{"compound": "rutile germanium(IV) oxide", "space_group": "P4_2/mnm", "system": "Ga on the Ge site complexed with Al on the Ge site (Ga(Ge)–Al(Ge)), charge -1, spin 1/2, about Cs symmetry, nucleus: Ge with 6 O at 1.86 to 1.93 Å, 3.32 Å from the atom with the most spin", "method": "r²SCAN on HSE06 geometries", "quadrupole coupling eQVzz/h of ⁷³Ge [MHz]": -21.3, "net spin on the atom (in its Voronoi cell) [electrons]": -0.002}
{"compound": "wurtzite aluminium nitride", "space_group": "P6_3mc", "system": "Mg on the Al site complexed with Ge on the Al site (Mg(Al)–Ge(Al)), charge -1, spin 1/2, about C1 symmetry, nucleus: Ge with 4 N at 1.90 to 2.00 Å, part of the defect and with the most spin", "method": "PBEsol on HSE06 geometries", "remark": "this charge is never the stable one", "quadrupole coupling eQVzz/h of ⁷³Ge [MHz]": 31.9, "net spin on the atom (in its Voronoi cell) [electrons]": 0.236}